crystal & symmetry & method & ρ$_{calc}$ [g cm⁻³] & energy relative to the most stable decomposition products [meV per atom] \\
\hline
Sm$_{2}$GeO$_{5}$ & P2$_{1}$/c, No. 14 & DFT-r2SCAN & 6.75 & -13 \\